Calculated properties

Compound & Symmetry & Functional & Remark & min. optical phonon freq. at Γ (imag. as negative) [cm⁻¹] \\
\hline
Zr$_{2}$SiGe & Pmn2$_{1}$ & PET-MAD-S 1.6 (machine-learned potential) & - & 117.5 \\
PtAgCu2 & Pmm2 & GGA-PBEsol & - & 94.07 \\
In$_{3}$PAs$_{2}$ & I$\bar{4}$m2 & PET-OMat-S (machine-learned potential) & - & 51.76 \\
Ni$_{2}$Pd & P$\bar{3}$m1 & GGA-PBEsol & - & 98.91 \\
MnCdTe$_{2}$ & P$\bar{3}$m1 & PET-OMat-S (machine-learned potential) & - & 57.92 \\
SnCdSb$_{2}$ & P3m1 & PET-OMat-S (machine-learned potential) & - & 24.65 \\
MgPbSeTe & R3m & LDA & - & 69.59 \\
GaIn$_{3}$Te$_{2}$Se$_{2}$ & Cm & LDA & - & 37.32 \\
In3Ga3Se4Te2 & Cm & PET-MAD-S 1.6+D3(BJ) (machine-learned potential) & - & 40.61 \\
Zn$_{3}$HgCdS$_{5}$ & R3m & GGA-PBEsol & - & 26.34 \\
AlGaNP & P3m1 & GGA-PBEsol & - & 72.59 \\
AuCuSn2 & Pnnm & MACE-MPA-0 (machine-learned potential) & - & 25.05 \\
Zn5S4Te & I-4m2 & Stillinger-Weber (force field) & - & 52.04 \\
cadmium tin phosphide & R3m & MACE-MPA-0 (machine-learned potential) & - & 52.12 \\
Zn2PBr & R3m & LDA & - & 48.68 \\
MgSnAs2 & R3m & PET-OMat-S (machine-learned potential) & - & 44.78 \\
NiCoFe$_{2}$ & P4/mmm & EAM (force field) & - & 192.1 \\
Ga$_{2}$In$_{3}$P$_{3}$As$_{2}$ & Imm2 & SevenNet-0 (machine-learned potential) & - & 46.03 \\
Mn$_{2}$SeTe & R3m & GGA-PBEsol & not the ground state & 36.92 \\
LiGaSe2 & I-42d & GGA-PBEsol & - & 64.93 \\
Mn$_{2}$YGeC & Cmcm & GGA-PBEsol & - & 124.0 \\
ZnPtZr$_{4}$ & C2/m & MACE-MPA-0 (machine-learned potential) & - & 33.88 \\
BaSrBi & I4/mmm & GGA-PBEsol & - & -102.4 \\
SnPb$_{4}$SeTe$_{4}$ & R3m & PET-OMAD-S (machine-learned potential) & - & 30.93 \\